DFT results

With r²SCAN, we obtain for orthorhombic CaPb3Se4 (Cmmm) a shear modulus G of 30 GPa and a Young's modulus of elasticity of 74 GPa.
With r²SCAN, we obtain for orthorhombic ErIrSi (Pnma) an E_form of -1.19 eV atom⁻¹.